Computed values

Hf0.5Zr0.5O2 in the monoclinic P21/c phase with cation-site fractions of 12.5% Y and 6.25% Ce and a compensating O-site vacancy fraction of 3.12%, zero stress, one Hf13Zr13Y4Ce2O62 special quasirandom structure (SQS); HSE06 on r²SCAN+rVV10 geometries (remark: not checked against measurements; the monoclinic phase is strongly distorted); computed band-gap energy (counting any defect levels) 3.68 eV
orthorhombic NbPd2 (space group Immm), lattice constants ordered as a < b < c; r²SCAN + Boltzmann transport with electron-phonon scattering (remark: this method missed its lab check on Hall coefficients for a constant mean free path; so anisotropic that a polycrystal's value can lie far from the mean); normal Hall coefficient at 295 K (low field along a, negative for n-type conduction) 0.540 ×10⁻¹⁰ m³/C; ordinary R_H (B ∥ b, B → 0, 295 K) -0.383 ×10⁻¹⁰ m³/C; 295 K low-field ordinary Hall coefficient (B along c, electrons negative, holes positive) 1.25 ×10⁻¹⁰ m³/C; direction-averaged initial slope dρ_H/dB of the ordinary Hall resistivity at 295 K (negative if electron-like) 0.468 ×10⁻¹⁰ m³/C; 295 K Hall mobility calculated from directional means (phonon scattering only) 3.8 cm2/V·s
2-atom Ta cluster on α-cristobalite SiO2(101) at 4.9 F nm⁻², most stable structure that is 3D or stands on the surface; r²SCAN+rVV10 (remark: an atom lies within the surface); shortest Ta-Ta distance in the cluster 2.21 Å; d_min to surface O 2.28 Å; q_B(cluster) 0.77 e; μ_spin(cluster), Hirshfeld 0.2 μ_B; cluster–support adhesion energy, E_adh (gas-phase cluster fixed in the adsorbed geometry as reference, positive for binding) 0.63 eV
phosphosilicate glass (P/Si molar ratio 0.125, simulated as Si32P4O74), reaction Si-O + HCl → Si-Cl + H-O of one molecule with one Si-O bond, one representative site, d(Si–O) = 1.61 Å, ∠Si–O–Si = 158°, attacked Si bound to 4 O, leaving O to 2 Si; r²SCAN on r²SCAN+rVV10 geometries (remark: not checked against measurements; the glass is a bond-switching model); ΔE(free molecule + empty glass → pre-reaction complex) -0.05 eV